Simulation summary

tetragonal Ba-Au-Al compound BaAuAl<sub>6</sub> (P4/mmm), neutral aluminum self-interstitial, 32-atom simulation cell, with respect to the elemental phases / r2SCAN+SOC / E<sub>form</sub> 1.36 eV
Ti8N4O (P-4m2), neutral Ti vacancy (next to 1 N and 2 O), 26-atom cell, from the pure elements / r²SCAN / E<sub>form</sub> 2.46 eV
tetragonal Ca<sub>2</sub>Ir<sub>2</sub>GeSi (P4mm), neutral hydrogen interstitial, 24-atom simulation cell, with respect to the elemental phases / r2SCAN+SOC (remark: doubtful: it includes the strain energy of another functional's geometry) / E<sub>form</sub> -0.49 eV
tetragonal Pd-Cu-Al compound PdCuAl<sub>2</sub> (P4/mmm), neutral missing copper atom, 32-atom simulation cell, with respect to the elemental phases / r2SCAN+SOC / E<sub>form</sub> 0.49 eV
orthorhombic Rb<sub>2</sub>CoNi<sub>2</sub>S<sub>4</sub> (rubidium cobalt nickel sulfide) (Fmmm), neutral cobalt on the nickel site, 36-atom simulation cell, with respect to the elemental phases / MACE-MPA-0 (machine-learned potential) / E<sub>form</sub> 0.40 eV
tetragonal Y-Cu-In compound YCuIn<sub>5</sub> (P4/mmm), neutral yttrium self-interstitial, 28-atom simulation cell, with respect to the elemental phases / PBEsol / E<sub>form</sub> -0.76 eV
orthorhombic YSc<sub>2</sub>InN<sub>4</sub> (yttrium scandium indium nitride) (Cmmm), neutral missing indium atom, 32-atom simulation cell, with respect to the elemental phases / HSE06 (remark: doubtful: it includes the strain energy of another functional's geometry) / E<sub>form</sub> 6.67 eV
monoclinic Sn<sub>3</sub>GeO<sub>8</sub> (Cm), neutral germanium on the tin site (site 3 of 3), 36-atom simulation cell, with respect to the elemental phases / r²SCAN / E<sub>form</sub> 0.38 eV
cubic Sc-Zr-Ir-Ag compound ScZrIrAg (F-43m), neutral silver on the zirconium site, 32-atom simulation cell, with respect to the elemental phases / MACE-MPA-0 (machine-learned potential) / E<sub>form</sub> 0.64 eV
trigonal BaIr<sub>2</sub>O<sub>6</sub> (barium iridium oxide) (P-31m), neutral missing iridium atom, 27-atom simulation cell, with respect to the elemental phases / BLYP (remark: doubtful: it includes the strain energy of another functional's geometry) / E<sub>form</sub> 3.87 eV
monoclinic La-Zn-Sn compound La<sub>2</sub>Zn<sub>5</sub>Sn (P2<sub>1</sub>/m), neutral lanthanum self-interstitial, 32-atom simulation cell, with respect to the elemental phases / HSE06 (remark: doubtful: it includes the strain energy of another functional's geometry) / E<sub>form</sub> 1.04 eV
monoclinic Sc<sub>4</sub>PSe<sub>2</sub>S (P2/m), neutral sulfur self-interstitial, 32-atom simulation cell, with respect to the elemental phases / rMS-RPBEl (remark: doubtful: it includes the strain energy of another functional's geometry) / E<sub>form</sub> 2.62 eV
La3ScNi8 (Cm), neutral La vacancy (next to 4 La and 12 Ni), 36-atom cell, from the pure elements / MACE-MPA-0 (machine-learned potential) / E<sub>form</sub> -0.15 eV
InGaAl2P4 (I-4), neutral P vacancy, 32-atom cell, from the pure elements / HSE06 (remark: doubtful: it includes the strain energy of another functional's geometry) / E<sub>form</sub> 3.77 eV
tetragonal Hf-Ir-Al compound HfIr<sub>4</sub>Al<sub>3</sub> (P4/mmm), neutral aluminum on the hafnium site, 32-atom simulation cell, with respect to the elemental phases / r2SCAN+SOC (remark: doubtful: it includes the strain energy of another functional's geometry) / E<sub>form</sub> 0.60 eV
tetragonal HfCuGeSi (P4/nmm), neutral missing germanium atom, 32-atom simulation cell, with respect to the elemental phases / SevenNet-l3i5 (machine-learned potential) / E<sub>form</sub> 0.81 eV